Computed values

DFT (PBEsol) gives a (10-10) slab of hexagonal zinc telluride (P6_3mc, No. 186) (7.4 Å slab) a specific surface energy of 0.3 J/m^2. When ZnTe (F-43m) is measured, the surface energy is 0.56 J/m² ((110) face, fracture energy, fracture experiments).
DFT (PBEsol) predicts that a (001) slab of rock-salt hafnium carbide (4.6 Å slab) (remark: doubtful: it includes the strain energy of another functional's geometry) has a specific surface energy of 2.1 J/m^2. Experiment gives HfC (phase not stated) a mean surface energy of 1.825 J/m² (1773 K, multiphase equilibrium).
DFT (PBEsol) gives a (10-10) slab of MgSiN2 (magnesium silicon nitride) (R-3m, No. 166) (6.5 Å slab) a specific surface energy of 3.5 J/m^2.
DFT (PBE) gives the (110) surface of BeFeCoSi (F-43m) (7.5 Å film) (remark: doubtful: it includes the strain energy of another functional's geometry) a specific surface energy of 2.8 J/m^2.